When a rhenium substitutional on cadmium in zinc blende cadmium monosulfide (F-43m) is calculated with DFT-HSE06, the shortest Re–S bond length, q = +3 is 2.21 angstrom, the Δr(Re) from the lattice site, q = +3 is 0.02 angstrom, the shortest Re–S bond length, q = +2 is 2.26 angstrom, the Δr(Re) from the lattice site, q = +2 is 0.03 angstrom, the shortest Re–S bond length, q = +1 is 2.30 angstrom and the Δr(Re) from the lattice site, q = +1 is 0.02 angstrom.
We ran DFT-HSE06 on an yttrium substitutional on zirconium adjacent to a chlorine substitutional on oxygen in monoclinic zirconium(IV) oxide (P21/c) (+1 charge state, spin-1/2, at the O site with 3 Zr neighbors at an average distance of 2.09 Å, near-C1 symmetry) (remark: this charge is never the stable one) and found that its sum of Cl atomic spin populations is 0.14 electrons, its sum of O atomic spin populations is 0.88 electrons, its sum of Y atomic spin populations is 0.00 electrons and its sum of Zr atomic spin populations is -0.01 electrons.
When the reaction AlH3(N(CH3)3)* → AlH3* + N(CH3)3* on Al-terminated RuAl(100) precovered with 2.5 acac per nm² (1.61 nm² cell, acac: acetylacetonate) is calculated with harmonic transition-state theory on RPBE//rev-vdW-DF2 (remark: the barrier may be too high, as the path starts above the reactants' lowest state; may be too fast, as any rise to the separated fragments isn't counted; the reactant is unbound in this method, so this means little), the log10 kf(200 °C) in s⁻¹ is 9.3, the log10 kf(300 °C) in s⁻¹ is 10.1 and the log10 kf(400 °C) in s⁻¹ is 10.7.
We ran RPBE on r²SCAN geometries on interstitial Zr in amorphous Ni50Zr50 (inserted into the largest voids, then relaxed, average over sites) (remark: not checked against measurements; a learned potential made the glass) and found that its incorporation energy with respect to bulk Zr is 0.33 eV and its E_sol at the TS of the minimum-barrier hop (vs. bulk Zr) is 1.42 eV.
We ran PBE0-D3(BJ)//ωB97X-D3(BJ) on the gas-phase abstraction Al(N(CH3)2)3 + F → Al(CH3NCH2)(N(CH3)2)2 + HF and found that its enthalpy change of the reaction at 298 K is -184.6 kJ mol⁻¹.
We ran RPBE//rev-vdW-DF2 on the reaction Al(Me-amd)Cl2* → AlCl2* + Me-amd* on Al-terminated NiAl(100) (Me-amd: N,N'-dimethylacetamidinate) and found that its activation barrier relative to the adsorbed reactant is 0.45 eV and its ETS − E(gas-phase reactant) is -1.06 eV.
When an O atom (bonded to 2 In and 2 Zn; 2.76 Å from the defect) at interstitial H (charge +1; as a hydroxyl; nearest metals Zn at 2.2 Å, In at 2.5 Å, In at 2.7 Å, Zn at 2.8 Å and Zn at 2.9 Å) in amorphous In-Zn oxide (In:Zn = 1:2) is calculated with DFT-r2SCAN (remark: such values missed their lab check; a learned potential made the glass), the ¹⁷O quadrupole coupling constant (C_Q) is 2.84 MHz and the ηQ is 0.49.
When a phosphorus substitutional on nitrogen adjacent to a phosphorus substitutional on nitrogen in wurtzite gallium mononitride (P63mc) (charge +1, spin 1/2, about Cs symmetry, nucleus: Ga with 4 N at 1.94 to 1.96 Å, 3.3 Å from the atom with the most spin, mean of 2 alike) is calculated with DFT-HSE06 (remark: this charge is never the stable one; the isotropic part lacks core polarization), the ⁶⁹Ga principal hyperfine coupling constant (smallest in magnitude) is -7.12 MHz, the middle principal value of A(⁶⁹Ga) by magnitude is -9.58 MHz and the ⁶⁹Ga A-tensor eigenvalue of largest magnitude is -10.1 MHz.
When titanium at an interstitial site in Al7BN8 (Cm) (atomically ordered alloy) is calculated with DD-RSH-CAM (remark: a lower state may be missing; less sure for a partly filled d or f shell; this method missed its lab check), the ε(2-/0) − Ev is 4.29 eV and the Ec − ε(2-/0) is 1.60 eV.
We ran DFT-HSE06 on ruthenium at an interstitial site in Mg3CdTe4 (P-43m) (atomically ordered alloy) (remark: a lower state may be missing; this method missed its lab check on levels) and found that its ZPL position for hole capture by a center of charge 0 is 1.59 eV, its Franck–Condon shift for hole capture at charge 0 is 0.49 eV, its emission peak energy for radiative hole capture in charge state 0 is 1.10 eV and its full width at half maximum of the emission band at 300 K for hole capture at charge 0 is 0.38 eV.
We ran HSE06 on r²SCAN geometries on an O atom (bonded to 2 In and 1 Ga; 3.82 Å from the defect) at an O vacancy holding two H (charge +2; as one H on metal and a hydroxyl; the missing O was bonded to 2 In and 2 Ga; nearest metals Ga at 1.8 Å, Ga at 1.9 Å, In at 2.7 Å, In at 3.2 Å and Ga at 3.5 Å) in amorphous In-Ga mixed oxide with a molar In-to-Ga ratio of 2:1 (remark: such values missed their lab check; a learned potential made the glass; includes a lasting rearrangement of the glass) and found that its ¹⁷O quadrupole coupling constant (C_Q) is 3.72 MHz.
We ran HSE06+rVV10 on r²SCAN+rVV10 geometries on one Nb atom on suspended single-layer 1T-ZrS2 with a closest-spaced pair of V_S, one per face (adsorption minimum, periodically repeated 46-atom sheet) and found that its ε_HOMO relative to E_vac on the atom's side is -5.30 eV and its LUMO energy relative to the vacuum level on the atom's side is -4.94 eV.
When hydrogen at an interstitial site adjacent to a selenium substitutional on phosphorus in ZB indium monophosphide (charge 0, atom: P with 4 In at 2.53 to 2.57 Å, 3.1 Å from the defect) is calculated with HSE06 ΔSCF on r²SCAN geometries (remark: such values missed their lab check, which had only other elements; one k-point can split like atoms by about 0.3 eV), the P 2p core-electron binding energy shift (ΔCEBE) relative to the pristine lattice is -0.15 eV.
We ran r²SCAN+rVV10//rev-vdW-DF2 on CH3CHOH(a) → CH2CHOH(a) + H(a) on the Pt(111) facet (remark: the same calculation in rev-vdW-DF2 missed its lab check) and found that its activation barrier relative to the adsorbed reactant is 0.67 eV.
When an additional O atom in a-Ni50Ta50 (single-cell result, most stable binding site, local environment Ta 2.06, 2.10, 2.18, 2.20, 2.31 Å, without zero-point energy) is calculated with RPBE on rescaled r²SCAN geometries (remark: not checked against measurements; the glass itself settled at a site, which makes this unsure; a most stable site has a host atom moved to another place, and a lower one may have been missed; a learned potential made the glass), the solution energy per atom at the energetically most favourable site, relative to spin-triplet O2(g) is -3.44 eV.
We ran DFT-r2SCAN on an unsupported nanowire of diameter 0.47 nm with its axis along [100], made of Al3Zr (zirconium trialuminide) (I4/mmm) (Strukturbericht D0₂₃, 4 atoms per translational repeat, stoichiometry Al3Zr) and found that its N_broken/N_bulk for bonds no longer than 3.4 Å in the ideal cut is 58 % and its fraction of undercoordinated atoms in the ideal bulk-cut structure is 100 %.
When an O vacancy (charge 0; 2.6 Å into the amorphous Al2O3 from the interface; nearest its centre are Al at 1.5 Å, Al at 1.7 Å and O at 2.2 Å) in a stack of amorphous Al2O3 on amorphous SiO2 is calculated with PBEsol on HSE06 geometries (remark: atoms' shifts narrowly missed their lab check; one small model of the interface), the defect-induced ΔEB(O 1s) (initial state, one atom 3.3 Å from the defect center, lower of 2 distinct values there) is -0.36 eV, the defect-induced O 1s XPS binding energy shift in the initial-state approximation for the one atom of the higher-valued of 2 types located 3.3 Å from the center of the defect is -0.09 eV, the defect-induced ΔEB(O 1s) (initial state, one atom 3.4 Å from the defect center, lower of 2 distinct values there) is -0.18 eV, the defect-induced O 1s XPS binding energy shift in the initial-state approximation for the one atom of the higher-valued of 2 types located 3.4 Å from the center of the defect is -0.11 eV and the change in initial-state Al 2p binding energy caused by the defect at one atom 3.4 Å from its centre is 0.07 eV.
When the Pt(111)/w-AlN(0001)/Pt(111) capacitor in short circuit (8 cation planes thick, fcc Pt strained to fit the film, abrupt single-domain model, with 1 N removed and 1 O added for each outermost cation at its top interface, polarized away from the top interface) is calculated with TASK on r²SCAN+rVV10 geometries (remark: the same calculation in HSE06 missed its lab check; an electrode reconstructed), the electron Schottky barrier height with polarization pointing away from the interface is 3.54 eV, the n-type SBH (polarization into the interface) is 4.39 eV, the φBp at the interface where P points from the electrode into the film is 2.49 eV and the p-type SBH (polarization into the interface) is 1.65 eV.
We ran RPBE//rev-vdW-DF2 on H2O* → OH* + H* on Ru(10-15) already carrying 5.9 × 10¹⁴ C2H5/cm² (cell cross-section 1.35 nm^2) (remark: the layer has a lower arrangement that the search missed; the search may have missed a lower arrangement of the layer; any barrier to entering the layer is left out) and found that its ETS − E(gas-phase reactant) is 1.22 eV.
We ran LAK with a full core hole on r²SCAN geometries on an O atom (of a hydroxyl; neighbours Ga at 1.91 Å (which has 4 O), Ga at 1.97 Å (5 O); H at 0.999 Å; 1.0 Å from the defect) at interstitial H (charge +1; as a hydroxyl; nearest metals Ga at 2.3 Å, Ga at 2.4 Å, Ga at 2.5 Å, In at 3.1 Å and In at 3.2 Å) in amorphous In-Ga mixed oxide with a molar In-to-Ga ratio of 1:5 (broadening = 1 eV, energy calibrated to expt. ZnO peak) (remark: such values missed their lab check; a learned potential made the glass) and found that its oxygen K-edge XAS onset (0.25 Mb cross-section threshold) is 534.23 eV, its absorption-weighted mean photon energy ⟨E⟩ at the O K edge from 528 to 548 eV is 539.59 eV and its energy of the sole O K-edge XANES peak is 539.1 eV.
When the reactant complex (RC) for the ligand-exchange reaction ReCl5 + SiH2I2 → ReCl4I + SiH2ClI in the gas phase (on the triplet surface) is calculated with PW6B95-D3(BJ)//ωB97X-D3(BJ) (ωB97X-V for some structures) (remark: not checked against measurements; strong spin-orbit coupling is left out), the relative enthalpy at 298 K (vs. separated reactants) is -21.9 kJ mol⁻¹.
We ran DD-PBE0 on HSE06 geometries on Co on Al's site in α-Al2O3 (R-3c) (charge -1, spin 3/2, about C3 symmetry, nucleus: Co with 6 O at 1.97 to 2.14 Å, part of the defect and with the most spin) (remark: transition-metal guests' couplings missed their lab check; the orbital term is left out, and may be large) and found that its one-third of the trace of the ⁵⁹Co hyperfine tensor is -169 MHz and its axial hyperfine interaction constant b for Co-59 (A∥ = a + 2b) is 23.2 MHz.
When a platinum substitutional on gallium in zinc blende gallium monoarsenide (charge -2, spin 1/2, about Cs symmetry, nucleus: As with 3 Ga at 2.40 to 2.43 Å and 1 Pt at 2.41 Å, 2.41 Å from the atom with the most spin, mean of 2 alike) is calculated with DD-PBE0 on HSE06 geometries (remark: the isotropic part lacks core polarization), the ⁷⁵As isotropic hyperfine coupling constant a_iso is 38.1 MHz and the axial hyperfine interaction parameter b for ⁷⁵As (where A∥ = a + 2b) is 12.4 MHz.
We ran HISS on P on Si's site next to a vacancy of C in 4H-SiC (P63mc) (on the quasi-cubic site of C and the quasi-cubic site of Si, net spin 0 μB at charge +1 and 1 μB at charge 0, in a metastable form at charge +1) (remark: the carrier changes its orbital on the way; such barriers missed their lab check, and real ones can be far lower) and found that its electron capture barrier from Marcus theory (initial charge state +1) is 0.22 eV and its Marcus hole-capture barrier, q = 0 is 1.39 eV.
When an O atom (bonded to 1 In, 1 Ga and 2 Zn; to 1 In and 2 Zn without the defect; 2.49 Å from the defect) at an O vacancy with one H 4.8 Å away (charge -1; as H on metal; the missing O was bonded to 1 In and 2 Zn; the metals nearest to the vacant site are In at 1.4 Å, Zn at 2.0 Å, Zn at 2.5 Å, Zn at 3.1 Å and Zn at 3.3 Å) in amorphous indium gallium zinc oxide with an atomic ratio of In:Ga:Zn = 1:1:2 is calculated with DFT-r2SCAN (remark: such values missed their lab check; a learned potential made the glass; metals trap two of the electrons, and in HSE06 such forms are almost never as stable as charge +1), the ¹⁷O quadrupole coupling constant (C_Q) is -1.60 MHz and the ηQ is 0.24.
We ran r²SCAN+rVV10 on rev-vdW-DF2 geometries on an ordered monolayer of the phosphonic acid C12H27O3P (R-PO(OH)2 → RPO3H* + H*, R = dodecyl, H* on a surface anion) on clean AlN(10-10) (packing density 4.32 molecules/nm², 2 per supercell) (remark: this kind of calculation missed its lab check; such changes were mostly too negative; protons moved, so the layer isn't quite the equation's product; the molecules pull a cation off the surface, and may etch it) and found that its ΔWF upon coating (vacuum-level offset, band bending not included) is -0.69 eV.
We ran LAK on r²SCAN geometries on a Ga atom (bonded to 4 O; 3.29 Å from the defect) at interstitial H (charge +1; as a hydroxyl; nearest metals Ga at 2.3 Å, Ga at 2.6 Å, In at 2.7 Å, Zn at 3.0 Å and Ga at 3.2 Å) in amorphous indium gallium zinc oxide with an atomic ratio of In:Ga:Zn = 1:4:1 (remark: such values missed their lab check; a learned potential made the glass) and found that its ⁷¹Ga quadrupolar coupling constant C_Q is -12.2 MHz.
We ran r²SCAN on r²SCAN+rVV10 geometries on a C atom (bonded to 2 H, N and C; one of 4 alike) of intact adsorbed Zr(NEtMe)4 on NiSi(010) (clean surface, Pnma indexing, b = shortest axis) (adsorbed at a surface density of 0.44 × 10¹⁴ per cm²) (remark: the thin slab distorts; the surface is metastable, as it has a lower form; partly dissociated, with a bond stretched by over 18%; a charge-transfer final state, so the main line may lie higher) and found that its Bader atomic charge q(C) in the core-hole final state, hole charge counted is -0.75 e and its Bader electrons gained by the adsorbate upon core-hole creation (overestimates the charge transfer) is 0.51.
We ran DFT (LDA) on monoclinic ZrO2 (P21/c) alloyed with Sc and W at 12.5% and 6.25% of the metal sites, respectively (fully relaxed, single Zr26Sc4W2O64 SQS) and found that its average low-frequency dielectric constant at constant strain is 20.3, its lowest principal static dielectric constant at constant strain is 16.5, its intermediate principal static κ at fixed strain is 21.1 and its largest principal static dielectric constant at fixed strain is 23.4.
We ran transition-state theory on HSE06-D3(BJ)//r²SCAN+rVV10 on the etch step (*N)2(*NH)SiH + HF(g) → (*N)(*NH)SiHF + *NH (HF breaking the Si-N back bond (to *N)) on β-Si3N4(0001) with 6.0 NH and 6.0 Si-H per nm² (supercell cross-section 1.50 nm²) (remark: r2SCAN+rVV10 missed its lab check on barriers) and found that its log₁₀ of the barrier-crossing rate (s⁻¹ per free site) from the gas phase at 25 °C and 1 Torr is -8.4, its log₁₀ of the barrier-crossing rate (s⁻¹ per free site) from the gas phase at 250 °C and 1 Torr is -4.0, its log₁₀ of the barrier-crossing rate (s⁻¹ per free site) from the gas phase at 600 °C and 1 Torr is -1.6, its log base 10 of the per-second reaction rate constant of the adsorbed species at 25 °C is -5.5, its log base 10 of the per-second reaction rate constant of the adsorbed species at 250 °C is 1.9 and its log base 10 of the per-second reaction rate constant of the adsorbed species at 600 °C is 5.8.
When the bimolecular oxidative-addition reaction between PtCl2(CO)2(g) and HF(g) producing PtHCl2F(CO)2(g) is calculated with transition-state theory with Eckart tunneling on CCSD(T)//ωB97X-D3(BJ) (remark: the same calculation in ωB97M-V missed its lab check on rates; a far lower saddle may exist; may be far slower at low pressure; its basis overbinds saddles with such heavy atoms, so the barrier is probably too low), the log10 of the high-pressure-limit rate constant (cm³ molecule⁻¹ s⁻¹) at 100 °C is -54.9, the log10 of the high-pressure-limit rate constant (cm³ molecule⁻¹ s⁻¹) at 200 °C is -46.1, the log10 of the high-pressure-limit rate constant (cm³ molecule⁻¹ s⁻¹) at 300 °C is -40.2 and the log10 of the high-pressure-limit rate constant (cm³ molecule⁻¹ s⁻¹) at 400 °C is -36.1.
When a bcc Mo bicrystal with interstitial O at its Σ3 (111)[1-10] symmetric tilt boundary (1 O atom per 0.17 nm² of GB, loaded normal to the GB at 0 K, lateral dimensions fixed, 30-site bicrystal, minimum width 4.5 Å, GB spacing 14 Å, strain relative to the clean bicrystal length, tension positive) is calculated with RPBE (remark: not fully relaxed), the tensile stress at 15% strain is 10.7 GPa and the tensile stress at 18% strain is 11.4 GPa.